{"formula": "substitutional Cl_N in the a-HfO2-based stack between TiN(001) electrodes, O excess 5.2 nm⁻²", "case": "interface 1, electrode-side interfacial plane, coordination 1 Hf + 5 Ti, 8.6×10^13 cm^-2", "xc": "LAK", "remark": "one site in one model; includes another atom's leaving its site; another form of the defect shifts it differently; only its sign was checked against measurements", "shift in electron barrier height (positive if the EWF increases) [eV]": -0.32}